aqueous [Cu(HO2)(H2O)4]⁺ (square pyramidal, doublet, ligand bound by 1 O, protonated at O; ligand, in any protonation state: peroxide) was studied in B3LYP-D4/C-PCM with 12 explicit outer waters, where its average distance between Cu and the ligand's coordinating O equals 1.952 angstrom, its average Cu–O$_{w}$ bond distance equals 2.104 angstrom, its n$_{HB}$ donated to outer-shell waters equals 8 and its H-bond count with outer waters (solute as acceptor) equals 3.